SnGe$_{7}$ in No. 160, Ga$_{\mathrm{Ge}}$ (site 6 of 7), substituted fraction x = 1/28 / r2SCAN meta-GGA / density of states within about 0.4 eV of the Fermi level: 0.090 states/eV per atom
VSe, (11-20) film, about 7 Å thick / r2SCAN meta-GGA (remark: not the ground state) / density of states within about 0.4 eV of the Fermi level: 0.652 states/eV per atom / spin polarisation near the Fermi level: 51.20 % / largest spin moment on one atom: 2.541 μB
Al in Fm-3m / r2SCAN meta-GGA / density of states within about 0.4 eV of the Fermi level: 0.382 states/eV per atom
B$_{3}$N$_{2}$P in No. 156 / PW91 / density of states within about 0.4 eV of the Fermi level: 0.029 states/eV per atom
Ti$_{2}$SiGe in No. 12, As$_{\mathrm{Si}}$, 20% As substitution / r2SCAN meta-GGA (remark: doubtful) / density of states within about 0.4 eV of the Fermi level: 0.537 states/eV per atom
A15 V$_{3}$Ga / GGA-PBE (remark: doubtful) / density of states within about 0.4 eV of the Fermi level: 1.467 states/eV per atom / spin polarisation near the Fermi level: -5.66 %
BaSrRu2O6 in Imm2, neutral O vacancy (site 1 of 3), 30-atom cell / GGA-PBE / density of states within about 0.4 eV of the Fermi level: 0.551 states/eV per atom / spin polarisation near the Fermi level: -14.58 % / net spin moment of the cell: 11 μB / largest spin moment on one atom: 1.214 μB
Al2CoCu in P4/mmm, Mn substituting for Al, 25% Mn / GGA-PBEsol / density of states within about 0.4 eV of the Fermi level: 0.467 states/eV per atom / spin polarisation near the Fermi level: 7.69 % / net spin moment of the cell: 4.636 μB / largest spin moment on one atom: 3.039 μB
Nb4VSe8 in P63/mmc / r2SCAN meta-GGA / density of states within about 0.4 eV of the Fermi level: 0.354 states/eV per atom / spin polarisation near the Fermi level: 16.39 % / largest spin moment on one atom: 1.904 μB
Ba$_{3}$HfNb$_{2}$O$_{9}$ in No. 123 / vdW-DF-C09 / density of states within about 0.4 eV of the Fermi level: 0.177 states/eV per atom
orthorhombic MoB / r2SCAN meta-GGA / density of states within about 0.4 eV of the Fermi level: 0.402 states/eV per atom
WGeSi in No. 129, neutral V$_{\mathrm{Ge}}$, supercell size: 24 atoms / GGA-PBEsol / density of states within about 0.4 eV of the Fermi level: 0.361 states/eV per atom
Nb$_{2}$CN in No. 166 / r2SCAN meta-GGA / density of states within about 0.4 eV of the Fermi level: 0.300 states/eV per atom
Ti$_{4}$S$_{2}$Se$_{3}$Te$_{3}$ in No. 156, Sb$_{\mathrm{Ti}}$ (next to 3 S and 3 Se), 6.25% Sb substitution / r²SCAN+rVV10 / density of states within about 0.4 eV of the Fermi level: 0.477 states/eV per atom
TaMo$_{3}$Se$_{8}$, Bi$_{\mathrm{Mo}}$ (site 2 of 3) in a sheet, substituted fraction x = 1/9 / r²SCAN+rVV10 / density of states within about 0.4 eV of the Fermi level: 0.333 states/eV per atom
Ta3NbSe8 in P-6m2, neutral Nb-on-Ta antisite (site 1 of 2), 36-atom cell / PBE+D3(BJ) / density of states within about 0.4 eV of the Fermi level: 0.552 states/eV per atom
rhombohedral perovskite LaCoO$_{3}$, neutral V$_{\mathrm{Co}}$, supercell size: 40 atoms / GGA-PBE / density of states within about 0.4 eV of the Fermi level: 0.616 states/eV per atom
HfZr3N4 in Imm2 / r2SCAN meta-GGA / density of states within about 0.4 eV of the Fermi level: 0.249 states/eV per atom
TaWS$_{4}$ in No. 187 / r²SCAN+rVV10 / density of states within about 0.4 eV of the Fermi level: 0.322 states/eV per atom
Pt in No. 225, neutral H$_{\mathrm{i}}$, supercell size: 27 atoms / RPBE / density of states within about 0.4 eV of the Fermi level: 1.391 states/eV per atom
Ti$_{2}$TaNbC$_{4}$ in No. 160, neutral Ta$_{\mathrm{Nb}}$, supercell size: 32 atoms / GGA-PBEsol / density of states within about 0.4 eV of the Fermi level: 0.294 states/eV per atom
TaW2CN2 in Cm, P substituting for N (next to 3 Ta and 3 W), 8.33% P / GGA-PBE / density of states within about 0.4 eV of the Fermi level: 0.281 states/eV per atom
MoAs2 in I4/mmm, neutral B interstitial, 27-atom cell / DFT-LDA / density of states within about 0.4 eV of the Fermi level: 0.626 states/eV per atom
pyrite-type RuTe$_{2}$, neutral O$_{\mathrm{i}}$, supercell size: 24 atoms / r2SCAN meta-GGA / density of states within about 0.4 eV of the Fermi level: 0.079 states/eV per atom
delta-WN in No. 187, O$_{\mathrm{N}}$, substituted fraction x = 1/18 / LAK / density of states within about 0.4 eV of the Fermi level: 0.428 states/eV per atom
CoNi3Si8 in Pm-3m, Pt substituting for Ni, 1 in 6 / GGA-PBE / density of states within about 0.4 eV of the Fermi level: 0.227 states/eV per atom
Ag$_{2}$CuAl$_{9}$ in No. 123 / GGA-PBEsol (remark: doubtful) / density of states within about 0.4 eV of the Fermi level: 0.381 states/eV per atom
Pt$_{2}$HgTe$_{3}$ in No. 164 / r2SCAN meta-GGA / density of states within about 0.4 eV of the Fermi level: 0.226 states/eV per atom
Sr$_{2}$TiNbO$_{6}$ in No. 123, As$_{\mathrm{O}}$ (next to 2 Ti), 8.33% As substitution / GGA-PBE / density of states within about 0.4 eV of the Fermi level: 0.173 states/eV per atom
Sn$_{3}$C$_{2}$Ge in No. 119, neutral V$_{\mathrm{Sn}}$ (2-fold site), supercell size: 30 atoms / GGA-PBE / density of states within about 0.4 eV of the Fermi level: 0.238 states/eV per atom
Pb$_{2}$GeSi in No. 25 / r²SCAN+SOC / density of states within about 0.4 eV of the Fermi level: 0.356 states/eV per atom
NbMo$_{3}$S$_{5}$Se$_{3}$ in No. 156 / SCAN / density of states within about 0.4 eV of the Fermi level: 0.193 states/eV per atom